Computed values

- hexagonal ZrO (P-62m), electrons: r2SCAN+SOC (remark: The undoped crystal's own electrons and holes change the coefficient by 10 μV/K or more up to 10²⁰ per cm³ at 300 K, up to 10²⁰ at 600 K and up to 10²⁰ at 900 K, and the second set's often at heavier doping and lower temperature too. Those values, of which some even have their sign reversed, hang on the overlap, and on giving electrons and holes the same relaxation time. r2SCAN can close a real gap. HSE06 gives these bands no gap) S (600 K, doping 1e+18 cm⁻³) 6 μV/K, S (600 K, doping 1e+19 cm⁻³) 4 μV/K, S (600 K, doping 1e+20 cm⁻³) -19 μV/K, S (600 K, doping 1e+21 cm⁻³) -70 μV/K